According to r2SCAN meta-GGA, a neutral vacant Cs site in rocksalt caesium chloride (32-atom host supercell) (remark: doubtful) has a net spin moment of the cell of 0.989 μB.

At the WC level, a neutral Ge vacancy (site 4 of 7) in Ge7Si5 [P3m1] (48-atom cell) (remark: doubtful: the moment doesn't fit the electron count, so bands are partly filled on this k-mesh) shows a net spin moment of the cell of 0.664 μB and a largest spin moment on one atom of 0.309 μB.

According to rev-vdW-DF2, a substitutional Fe impurity at the Mo site (next to 6 Se) in MoSSe [P-6m2, no. 187] (1 out of 8) has a net spin moment of the cell of 2.003 μB and a largest spin moment on one atom of 1.773 μB.

At the MS2 level, a substitutional Ni impurity at the Ga site (site 3 of 3) in InGa5N6 [R3, no. 146] (1 out of 10) shows a net spin moment of the cell of 3 μB and a largest spin moment on one atom of 1.811 μB.

At the PBEsol+D3(BJ) level, a neutral vacant Al site in alpha-aluminium trifluoride [R-3c, no. 167] (32-atom host supercell) shows a net spin moment of the cell of 3 μB and a largest spin moment on one atom of 0.421 μB.

According to DFT (PBE), a substitutional Ti impurity at the Al site in GaAlAsSb [Pmm2, no. 25] (biaxial ε∥ = -3% on (001) ≡ {001}_tet, 25% Ti) has a net spin moment of the cell of 0.938 μB and a largest spin moment on one atom of 0.616 μB.

According to DFT (PBEsol), a neutral Co-on-Al antisite in CoAl2O4 [Fd-3m] (28-atom cell) has a net spin moment of the cell of 0.001 μB and a largest spin moment on one atom of 2.494 μB.

At the r2SCAN+D3(BJ) level, a substitutional F impurity at the O site (site 3 of 10) in YScSiO5 [C2, no. 5] (1 out of 20) shows a net spin moment of the cell of 1 μB and a largest spin moment on one atom of 0.271 μB.